First-principles data

We ran r2SCAN on Cu substituting for Co at the Σ3 (112)[1-10] symmetric tilt grain boundary in fluorite CoSi2 (substituting on the most compressed Co site, one solute atom per 1.04 nm²) (remark: not checked against measurements) and found that its E_seg relative to a substitutional site in bulk CoSi2 (negative if bound) is 0.26 eV.